Computed values

formula & space group & case & theory & remark & magnetic moment [μB per atom] \\
\hline
BiSbCr2O6 & R3 & - & PBE & - & 0.6 \\
(11$\bar{2}$0) AgCo surface & #187 & 8.0 Å thick layer & PBEsol & - & 0.8 \\
(11$\bar{2}$0) CrNaSSe surface & #160 & 5.5 Å thick layer & PBE & - & 0.8 \\
(0001) dhcp cobalt surface & - & 6.0 Å thick layer & PBEsol & - & 1.7 \\
Fe3Co & Immm & (010) surface, 4.0 Å film & PBEsol & - & 2.5 \\
(11$\bar{2}$0) CuNi surface & #187 & 8.6 Å thick layer & PBEsol & doubtful & 0.2 \\
(001) PdCo surface & #12 & 4.4 Å thick layer & PBEsol & - & 1.2 \\
(111) L12 Ni$_{3}$Mn surface & - & 8.2 Å thick layer & PBEsol & - & 1.3 \\
(010) NiFe$_{2}$ surface & #71 & 8.4 Å thick layer & r2SCAN & - & 2.2 \\
Ni$_{6}$Fe & #12 & - & PBEsol & - & 0.9 \\
(001) Ni$_{2}$Co$_{3}$ surface & #12 & 11.6 Å thick layer & r2SCAN & - & 1.4 \\
PtNi & - & (110) surface slab, approx. thickness: 8 Å, orientation: {100} (parent cubic basis), substitution: Au for outermost Pt & PBEsol & - & 0.4 \\
ordered Na$_{2}$FeZn$_{0.5}$Cd$_{0.5}$As$_{2}$ & #121 & - & PBE & not the ground state & 0.5 \\
Ta$_{3}$MnLiNaO$_{8}$ & #160 & - & r2SCAN & - & 0.1 \\
cobalt orthosilicate (Co$_{2}$SiO$_{4}$) & #227 & - & PBE & - & 0.9 \\
(001) orthorhombic cobalt ditelluride surface & - & 7.8 Å thick layer & PBE & doubtful & 0.0 \\